Computed values

compound & symmetry & method & density of states within about 0.4 eV of the Fermi level [states/eV per atom] & spin polarisation near the Fermi level [%] & largest spin moment on one atom [μB] \\
\hline
Fe4Co6AlGa & I4/mmm & PBEsol & 0.544 & -29.69 & 2.788 \\